Calculated properties

Calculations on the reaction SiH4(g) → SiH3* + H* (dissociative adsorption) at the two atoms of one dimer (bare Si and bare Si) on clean Si(001)-2x1, one Ga in the nearest non-bonded like site of the top layer (2.36 nm² supercell) with RPBE//r2SCAN+rVV10 (remark: not checked against measurements) yield a ΔE_ads before reaction (negative if bound) of 0.15 eV and a reaction energy relative to the separated reactants of -1.70 eV.